Simulation summary

When orthorhombic NbZrPb2O6 [Pmm2, No. 25] is calculated with SevenNet-0 (machine-learned potential), the lowest ω_opt(Γ) (< 0 if imaginary) is -75.75 cm⁻¹.
When InGaO3 [R32] (-2.25% biaxial strain in the (10-10) plane, other dimensions held) is calculated with PBE, the lowest ω_opt(Γ) (< 0 if imaginary) is 131.1 cm⁻¹, the direction-averaged optical dielectric constant is 4.690 and the mean long-wavelength refractive index is 2.166.
When B1 lanthanum arsenide (+0.5% uniaxial strain along [110]) is calculated with PBEsol, the lowest ω_opt(Γ) (< 0 if imaginary) is 127.5 cm⁻¹.
We ran PBE on rhombohedral MgBaSe2 [R-3m, No. 166] (at 2 GPa) and found that its lowest ω_opt(Γ) (< 0 if imaginary) is 95.79 cm⁻¹.
We ran PBE on orthorhombic InGaPSb [Pmm2, No. 25] and found that its lowest ω_opt(Γ) (< 0 if imaginary) is 55.61 cm⁻¹.
We ran r2SCAN on cubic Al4Sb3P [P-43m, No. 215] and found that its lowest ω_opt(Γ) (< 0 if imaginary) is 76.31 cm⁻¹.
We ran PET-OMAD-S (machine-learned potential) on rhombohedral Bi5As3 [R3m, No. 160] and found that its lowest ω_opt(Γ) (< 0 if imaginary) is 28.44 cm⁻¹.
When orthorhombic AlGa2As3 [Imm2, No. 44] (-1.6% biaxial strain in the (001) plane) is calculated with GFN1-xTB (tight binding), the lowest ω_opt(Γ) (< 0 if imaginary) is 57.49 cm⁻¹.
We ran SevenNet-l3i5 (machine-learned potential) on ZrNi4Pd [F-43m] and found that its lowest ω_opt(Γ) (< 0 if imaginary) is 109.7 cm⁻¹.
When tetragonal Zr2Pb3Se7 [I4/mmm, No. 139] is calculated with PET-OMat-S (machine-learned potential), the lowest ω_opt(Γ) (< 0 if imaginary) is -88.20 cm⁻¹.
We ran LDA on rhombohedral ZnSnO3 (zinc metastannate) [R32, No. 155] and found that its lowest ω_opt(Γ) (< 0 if imaginary) is 121.5 cm⁻¹.
When hexagonal Ni2SSe [P-6m2, No. 187] (at 3 GPa) is calculated with PBEsol, the lowest ω_opt(Γ) (< 0 if imaginary) is 103.8 cm⁻¹.
We ran MACE-MPA-0+D3(BJ) (machine-learned potential) on rhombohedral PbSiAs2 [R3m, No. 160] and found that its lowest ω_opt(Γ) (< 0 if imaginary) is -27.96 cm⁻¹.
We ran MACE-MPA-0 (machine-learned potential) on GaAlO3 [R-3] and found that its lowest ω_opt(Γ) (< 0 if imaginary) is 169.2 cm⁻¹.
We ran PBEsol on tetragonal Na3Cl2F [I4/mmm, No. 139] (on the lattice of Ag3Cl2F) and found that its lowest ω_opt(Γ) (< 0 if imaginary) is -95.63 cm⁻¹, its direction-averaged optical dielectric constant is 2.401, its mean long-wavelength refractive index is 1.550 and its birefringence n∥ − n⊥ relative to the optic axis is -0.026.
We ran MACE-MPA-0 (machine-learned potential) on orthorhombic Cd2BeO3 [Imm2, No. 44] and found that its lowest ω_opt(Γ) (< 0 if imaginary) is 69.41 cm⁻¹.